| formula | symmetry | functional | result |
|---|---|---|---|
| Cl1 La1 Te1 | P4/nmm | HSE06+D3 | volume per atom 27.1 Å³/atom |
| niobium indium carbide MAX phase | P63/mmc | r2SCAN+rVV10 | volume per atom 15.7 Å³/atom |
| Ag1 Cs2 F6 Ga1 | Fm-3m | r2SCAN+rVV10 | net magnetic moment μ 0.00 μ_B/atom |
| Ba2 Ge1 Rh1 | P-6m2 | r²SCAN | net magnetic moment μ 0.00 μ_B/atom |
| Nd2WO6 | P212121 | r²SCAN | static dielectric constant κ 18.1 |
| Ga3 Rh1 | Cmcm | r2SCAN+D4 | degree of current spin polarization (negative when minority-spin dominated) 0.0 %; rms Fermi velocity 6.18 10⁵ m/s; smallest principal value of the plasma frequency tensor 4.16 eV; largest principal plasma frequency 4.68 eV; ρλ 17.0 10⁻¹⁶ Ω m²; (ρλ)_min (best transport axis) 16.3 10⁻¹⁶ Ω m² |
| F4 H3 N1 O2 | P1 | rev-vdW-DF2 | density ρ 1.84 g cm⁻³; energy relative to competing phases 3 meV per atom |
| Cu1 Ga2 I1 Te3 | Cm | HSE | calculated band-gap energy 1.32 eV |